compound & symmetry & system & theory & remark & magnetic moment [Bohr magnetons per atom] & experimental value \\
\hline
MnIr2Ni6 & P-1, triclinic & - & r²SCAN+rVV10 & not the ground state & 0.95 & - \\
Cr3Fe3GeAs2 (10-10) & P-62m, hexagonal & film thickness 15.3 Å & HSE & - & 1.94 & - \\
Ni2Cu4Al (11-20) & R3m, rhombohedral & film thickness 5.1 Å & r²SCAN & - & 0.13 & - \\
CaFeNiAs2 & - & (100) film, about 8 Å thick, with Bi for the outermost As & r²SCAN & - & 0.57 & - \\
Ra2LaOsO6 (110) & Fm-3m, cubic & film thickness 6.1 Å & GGA-PBEsol & not the ground state & 0.30 & - \\
CePdP & P63/mmc, hexagonal & - & GGA-PBEsol & - & 0.31 & - \\
CrMn3Te8 & R-3m, rhombohedral & 2D sheet, 1 ML & rVV10 & - & 0.92 & - \\
Co & Fm-3m & - & r²SCAN & - & 1.85 & saturation moment per atom = 1.7 μB (close-packed cubic) \\
Co5Ni2 & - & (001) film, about 11 Å thick ({210} on the underlying cubic axes), with Ru for the outermost Co & HSE & doubtful: the run may have ended in a false, metastable or unconverged electronic or spin state & 1.69 & - \\
Co2PdNi2 & - & (10-11) film, about 9 Å thick (on the ordered crystal's own axes) & r²SCAN & - & 1.12 & - \\
Ru2Co3Ni2 & Cm & (010) surface, 7.1 Å film & r²SCAN & - & 1.53 & - \\
NbNi8 & - & (100) film, about 11 Å thick ({110} on the underlying cubic axes), with Co for the outermost Ni & DFT-LDA & - & 0.47 & - \\
GdPd2SiGe & Cmcm & - & r²SCAN & - & 1.43 & - \\
UAs2 & P4/nmm & (100) surface, 7.8 Å film & DFT-LDA & - & 0.33 & - \\
CaFe2SiP (100) & I4mm, tetragonal & film thickness 5.8 Å & GGA-PBEsol & - & 0.49 & - \\
CoAsO4 (110) & Imma, orthorhombic & film thickness 4.0 Å & HSE & - & 0.33 & - \\